First-principles data

PBEsol run on BaCa2Mg (P4/mmm), (110) surface, 8.3 Å film finished: work function φ = 2.55 eV
r2SCAN run on NP-LaPdSn (001) surface, 15.8 Å thick finished: work function φ = 3.00 eV
HSE06 run on Hf2Si (10-10) surface (P-62m, #189), 12.5 Å thick finished: work function φ = 3.87 eV
r2SCAN run on Pt5Sn (100) surface (Cmmm, #65), 10.0 Å thick finished: work function φ = 5.24 eV
LDA run on RbAgInCl6 (C2), (100) surface, 6.9 Å film finished: work function φ = 6.81 eV
PBEsol run on BaPb3 (0001) surface (R-3m, #166), 22.9 Å thick finished: work function φ = 3.16 eV
PBEsol run on Sc3Ir2In3, (10-10) film, about 13 Å thick (on the ordered crystal's own axes), with Hf for the outermost Sc finished: work function φ = 3.98 eV
PBEsol run on Pd3Ni4 (11-20) surface (R3m, #160), 6.6 Å thick finished: work function φ = 4.70 eV